| crystal | space group | system | functional | work function [eV] |
|---|---|---|---|---|
| Eu5Pb3 | I4/mcm | (211) surface, ending in Eu over Eu and Eu | r²SCAN | 2.70 |